Task: estimate the PBE result for Li3SrAlTe4 [P-43m] (remark: without LO-TO splitting).
Answer: top zone-centre optical mode 363 1/cm

Q: What does TPSS give for AuAgAl [R3m]?
A: The N(E) within ~0.2 eV of EF is 0.279 states/eV per atom.